{"formula": "2H-tungsten diselenide", "case": "O at the Se position, 2H polytype, at the measured lattice, charge 0, atom: W with 1 O at 2.08 Å and 5 Se at 2.52 to 2.54 Å, 2.1 Å from the defect", "xc": "r²SCAN ΔSCF", "remark": "such values missed their lab check, which had only other elements", "core-level W 4f binding-energy shift (relative to the perfect crystal) [eV]": 0.29, "initial-state part of the W 4f shift (relative to the perfect crystal) [eV]": 0.29, "final-state (screening) part of the W 4f shift (relative to the perfect crystal) [eV]": 0.00}
{"formula": "tungstenite (tungsten disulfide)", "sg": "P63/mmc, hexagonal", "case": "C at the S position, 2H polytype, at the measured lattice, charge -2, atom: W with 1 C at 2.03 Å and 5 S at 2.41 to 2.43 Å, 2.0 Å from the defect", "xc": "HSE06 ΔSCF on r²SCAN geometries", "remark": "such values missed their lab check, which had only other elements", "core-level W 4f binding-energy shift (relative to the perfect crystal) [eV]": -1.19}